First-principles data

| Compound | Case | Method | Remark | ΔE_rxn per atom removed (overall reaction) [eV] |
|---|---|---|---|---|
| (10-14)-oriented NiCl2 surface | reaction Ni* + 2 Cl* + 2 HBr(g) → Ni vacancy + NiBr2(g) + 2 HCl(g) at a top Ni atom (originally bonded to 5 Cl), 1.44 nm² slab cell | r²SCAN+rVV10 | this method missed its lab check on which materials etch | 3.11 |